Computed values

Task: estimate the r2SCAN+U+rVV10 result for Rb2WCl6 (space group C2/m).
Answer: elastic constant (C46) 3.8 GPa

Q: What does r2SCAN shifted to the HSE06 gap give for monoclinic K2CeSi6O15 (space group C2/c)?
A: The refractive index at long wavelengths is 1.60, the electronic permittivity is 2.57, the refractive index at 589 nm is 1.62, the birefringence at long wavelengths is 0.018, the birefringence at 589 nm is 0.020 and the Abbe number is 42.

Q: What does r2SCAN give for rhombohedral Mg2Zn15Ga2 (space group R-3m)?
A: The reflectance (450 nm) is 81 %, the reflectance (550 nm) is 80 %, the reflectance (633 nm) is 78 % and the reflectance (650 nm) is 78 %.

Q: What does r2SCAN give for Ti4Ni15Al (space group P4/mmm)?
A: The plasma frequency is 2.05 eV, the rms Fermi velocity is 2.50 ×10⁵ m/s, the resistivity times mean free path is 40.3 ×10⁻¹⁶ Ω m², the lowest plasma frequency is 1.44 eV, the highest plasma frequency is 2.30 eV and the resistivity times mean free path along best axis is 32.7 ×10⁻¹⁶ Ω m².

Q: What does r2SCAN give for tetragonal YRhIrGe2 (space group P4/nmm)?
A: The volume is 17.6 Å³ per atom.

Task: estimate the HSE06 result for monoclinic WO2F (space group C2/c).
Answer: theoretical least direct gap 1.35 eV

Q: What does r2SCAN give for monoclinic LaCoGeSi (space group P21/m)?
A: The site moments (Co) is 0.80 μB.

Q: What does r2SCAN give for orthorhombic CaLaRh2Ga4 (space group Amm2)?
A: The volume is 19.6 Å³ per atom.

Q: What does r2SCAN+U give for tetragonal V2MoO6 (space group P42/mnm)?
A: The mean Bader basin volume (V) is 7.2 Å³, the mean Bader basin volume (Mo) is 9.7 Å³ and the mean Bader basin volume (O) is 11.6 Å³.

Q: What does r2SCAN give for orthorhombic Fe4Rh3Pt (space group Pmma)?
A: The formation energy is -0.22 eV per atom.

Task: estimate the r2SCAN+rVV10 result for monoclinic Ag3TeSe2 (space group C2/m).
Answer: nearest neighbours (Ag–Se) 2.56 Å and nearest neighbours (Te–Se) 2.62 Å

Q: What does r2SCAN+rVV10 give for tetragonal AgCuIn2Se4 (space group I-42m)?
A: The permittivity at 633 nm (ε1) is 7.3 and the permittivity at 633 nm (ε2) is 5.3.

Q: What does HSE06 give for CeHCl2 (space group P63/mmc)?
A: The theoretical band gap is 4.27 eV.

Q: What does r2SCAN give for Mn3CoIr12 (space group P4/mmm)?
A: The mean Bader basin volume (Mn) is 8.9 Å³, the mean Bader basin volume (Co) is 9.3 Å³ and the mean Bader basin volume (Ir) is 15.4 Å³.

Task: estimate the r2SCAN result for monoclinic Ca3Pd2As4 (space group C2/m).
Answer: mean Bader basin volume (Ca) 13.7 Å³, mean Bader basin volume (Pd) 20.8 Å³ and mean Bader basin volume (As) 26.0 Å³

Task: estimate the r2SCAN result for monoclinic Mg2ZrTiN4 (space group P2/m).
Answer: elastic constant (C46) -43.7 GPa

Task: estimate the r2SCAN+rVV10 shifted to the HSE06 gap result for monoclinic NiBSe3 (space group C2/m).
Answer: refractive index at 589 nm (along b) 3.70, refractive index at 589 nm (perpendicular to the bc plane) 3.94 and refractive index at 589 nm (along c) 4.19

Task: estimate the r2SCAN+rVV10 shifted to the HSE06 gap result for monoclinic Ga2I3 (space group P21/c).
Answer: refractive index at long wavelengths 2.36, electronic permittivity 5.59, refractive index at 589 nm 2.54, birefringence at long wavelengths 0.047, birefringence at 589 nm 0.069 and Abbe number 9.5

Q: What does r2SCAN+rVV10 give for triclinic C6H24F2N12O10P2 (space group P1)?
A: The formation energy is -0.86 eV per atom.

Task: estimate the r2SCAN result for Mg3Al2N4 (space group C2/c).
Answer: electron effective mass 0.30 electron masses

Q: What does r2SCAN give for monoclinic Ca3NiZn3 (space group C2/m)?
A: The elastic constant (C44) is 24.4 GPa, the elastic constant (C55) is 16.9 GPa, the elastic constant (C66) is 19.1 GPa, the elastic constant (C15) is -0.5 GPa, the elastic constant (C25) is 5.5 GPa and the elastic constant (C35) is -3.9 GPa.

Q: What does HSE06 give for triclinic C12H6F4 (space group P-1)?
A: The theoretical least direct gap is 3.57 eV and the theoretical band gap with spin-orbit coupling is 3.55 eV.

Q: What does r2SCAN give for Hf3ZnAl2 (space group P4/mmm)?
A: The mean Bader charge (Hf) is 0.73 e, the mean Bader charge (Zn) is -0.94 e and the mean Bader charge (Al) is -0.63 e.

Task: estimate the r2SCAN result for tetragonal CaNi2Zn2 (space group I4/mmm).
Answer: shear modulus 27.9 GPa, Young's modulus 75.5 GPa, Poisson ratio 0.35, density 5.90 g/cm³, hydrostatic bulk modulus 84.4 GPa and universal anisotropy index 0.43